Simulation summary

| Compound | Method | Work per unit area to separate the interface into two free surfaces [J m-2] | Closest atomic contact across the interface [Å] | Interface dipole [eV] |
|---|---|---|---|---|
| tetragonal HfO2(001)/orthorhombic KNbO3(100) interface | r2SCAN+rVV10 | 0.259 | 2.81 | 0.668 |